Simulation summary

formula; space group; system; theory; remark; result
Ba-Mg-Ag-Sn compound Ba2MgAg3Sn4; P-4m2, #115; neutral magnesium-on-silver antisite (5-fold site), 30-atom host supercell, chemical potentials taken from the elemental phases; PBEsol; -; formation energy 0.01 eV
Ba-Sr-Pt-Ga compound BaSrPt2Ga2; P-3m1, #164; (11-20) facet, film 4.4 angstroms in thickness; PBEsol; -; work function 2.83 eV
Mo5Se8Te2; -; scandium substitutional on molybdenum (site 4 of 5) in a sheet, x_Sc = 10%; PBEsol; doubtful; "net spin moment of the cell 0.333 μB; largest spin moment on one atom 0.123 μB"
Zn2OSe; I-42d; -; SG4; -; mean electron effective mass 0.08 m_e
Mg-Au-Ag-Al compound Mg2Au4AgAl; R-3m, #166; neutral magnesium vacancy, 32-atom simulation cell; vdW-DF2; -; density of states within about 0.4 eV of the Fermi level 0.266 states/eV per atom
Zr3Ti3GeSi2(10-10) slab; P-62m, #189; film 12.2 angstroms in thickness; PBEsol; -; density of states within about 0.2 eV of the Fermi level 0.971 states/eV per atom
Y6P5As(010) slab; C2/m, #12; film 17.9 angstroms in thickness; r²SCAN; -; surface energy 1.64 J/m2
Co-Ni compound Co4Ni5; I4/mmm, #139; -; r2SCAN+rVV10; -; "density of states within about 0.2 eV of the Fermi level 0.902 states/eV per atom; spin polarisation near the Fermi level -70.09 %; largest spin moment on one atom 1.974 μB"
Mn3Si; Fm-3m; neutral Si vacancy, 32-atom cell, Mn-rich; MACE-MPA-0 (machine-learned potential); -; formation energy 1.77 eV
Ga10Al6PSe13S2; P3m1, #156; long dopant–dopant distance; rVV10; -; interaction energy of the pair (negative for attraction) -0.207 eV
Ti-Mo-Ru compound Ti3MoRu2; P4/mmm, #123; (110) facet, film 8.7 angstroms in thickness; HSE06; doubtful: it includes the strain energy of another functional's geometry; surface energy 2.81 J/m2
copper oxide Cu2O; Pn-3m, #224; sodium substitutional on copper, substituted fraction x = 1/16; r²SCAN; -; substitution energy -1.30 eV
GdNbO4; C2/c; Cu substituting for Nb, 12.5% Cu; r²SCAN; -; "net spin moment of the cell 56 μB; largest spin moment on one atom 6.933 μB"
In4GeS3(100) slab; Pmmn, #59; film 13.9 angstroms in thickness; r²SCAN; -; density of states within about 0.2 eV of the Fermi level 0.237 states/eV per atom
TlGeF2Br; P-1, #2; neutral thallium vacancy, 30-atom simulation cell; r2SCAN+rVV10; -; "calculated widest gap near the Fermi level 2.249 eV; calculated gap between filled and empty levels 0.929 eV"
titanium tantalum niobium carbide TiTaNbC3; P3m1, #156; neutral tantalum vacancy (site 1 of 2), 48-atom simulation cell; HSE06; -; density of states within about 0.4 eV of the Fermi level 0.205 states/eV per atom